Computed values

Q: What does r²SCAN+rVV10 give for beta-GaS (#194)?
A: The average net Bader charge per Ga atom is 0.88 e and the average net Bader charge per S atom is -0.88 e.

Task: estimate the r2SCAN result for titanium osmium germanide (TiOsGe) (#46).
Answer: average net Bader charge per Ti atom 1.47 e, average net Bader charge per Os atom -1.01 e and average net Bader charge per Ge atom -0.47 e

Task: estimate the r²SCAN+rVV10 result for C15H12ClN3O4 (Cc).
Answer: average net Bader charge per C atom 0.23 e, average net Bader charge per H atom 0.12 e, average net Bader charge per O atom -0.85 e, average net Bader charge per N atom -0.42 e and average net Bader charge per Cl atom -0.22 e

Q: What does r2SCAN give for Ca₂AgGa intermetallic (#225)?
A: The average net Bader charge per Ca atom is 1.33 e, the average net Bader charge per Ag atom is -1.22 e and the average net Bader charge per Ga atom is -1.43 e.

Q: What does r2SCAN give for La4O4Te3 (Amm2)?
A: The average net Bader charge per La atom is 2.02 e, the average net Bader charge per O atom is -1.37 e and the average net Bader charge per Te atom is -0.86 e.

Q: What does r2SCAN give for Ta₃NbW intermetallic (#12)?
A: The average net Bader charge per Ta atom is 0.23 e, the average net Bader charge per Nb atom is 0.17 e and the average net Bader charge per W atom is -0.88 e.

Q: What does r²SCAN+rVV10 give for MgSb₄Se₇ (#12)?
A: The average net Bader charge per Mg atom is 1.67 e, the average net Bader charge per Sb atom is 1.04 e and the average net Bader charge per Se atom is -0.83 e.

Q: What does r2SCAN give for DyPt₄In₄ intermetallic (#194)?
A: The average net Bader charge per Dy atom is 1.74 e, the average net Bader charge per Pt atom is -1.14 e and the average net Bader charge per In atom is 0.71 e.

Q: What does r2SCAN give for lanthanum iron silicide (La₂FeSi₂) (#12)?
A: The average net Bader charge per La atom is 1.26 e, the average net Bader charge per Fe atom is -0.15 e and the average net Bader charge per Si atom is -1.19 e.

Task: estimate the r2SCAN result for Au₃O₂(CO₃)₂ (#14).
Answer: average net Bader charge per Au atom 1.18 e, average net Bader charge per C atom 2.37 e and average net Bader charge per O atom -1.04 e

Task: estimate the r2SCAN result for strontium platinum silicide (SrPtSi₃) (#107).
Answer: average net Bader charge per Sr atom 1.38 e, average net Bader charge per Pt atom -1.85 e and average net Bader charge per Si atom 0.16 e

Task: estimate the r²SCAN+rVV10 result for CaBi₂ intermetallic (#141).
Answer: average net Bader charge per Ca atom 1.37 e and average net Bader charge per Bi atom -0.68 e